DFT (r2SCAN) gives a-Ga<sub>12</sub>Te<sub>88</sub> a static dielectric constant of 30.435.
DFT (r2SCAN) predicts that a-Ge<sub>6</sub>Se<sub>56</sub>Te<sub>38</sub> has a static dielectric constant of 15.985.
DFT (r2SCAN) predicts that a-As<sub>18</sub>P<sub>9</sub>Se<sub>52</sub>Te<sub>21</sub> (remark: a learned potential made the glass) has a static dielectric constant of 13.018.
DFT (r2SCAN) predicts that a-Ge<sub>47</sub>Sb<sub>17</sub>Se<sub>21</sub>Te<sub>15</sub> (remark: a learned potential made the glass) has a static dielectric constant of 23.314.
DFT (r2SCAN) predicts that amorphous Ge28Te72 (remark: a learned potential made the glass) has a static dielectric constant of 26.047.
DFT (r2SCAN) gives a-Sb<sub>28</sub>Se<sub>72</sub> a static dielectric constant of 17.311.
DFT (r2SCAN) predicts that a-Sb<sub>7</sub>Se<sub>72</sub>Te<sub>21</sub> has a static dielectric constant of 15.225.
DFT (r2SCAN) gives a-Sb<sub>13</sub>Se<sub>38</sub>Te<sub>49</sub> a static dielectric constant of 21.664.
DFT (r2SCAN) gives a-Bi<sub>0.6</sub>Ba<sub>0.4</sub>O<sub>1.3</sub> (remark: a learned potential made the glass) a static dielectric constant of 17.899.
DFT (r2SCAN) gives a-Ga<sub>24</sub>Sb<sub>12</sub>Se<sub>64</sub> a static dielectric constant of 16.741.
DFT (r2SCAN) predicts that a-Ga<sub>14</sub>Se<sub>64</sub>Te<sub>22</sub> has a static dielectric constant of 14.495.
DFT (r2SCAN) predicts that a-Bi<sub>0.53</sub>Ti<sub>0.3</sub>Si<sub>0.17</sub>O<sub>1.735</sub> (remark: a learned potential made the glass) has a static dielectric constant of 24.154.
DFT (r2SCAN) gives a-As<sub>8</sub>Se<sub>56</sub>Te<sub>36</sub> a static dielectric constant of 15.807.
DFT (r2SCAN) predicts that a-Ge<sub>7</sub>S<sub>39</sub>Te<sub>54</sub> has a static dielectric constant of 19.446.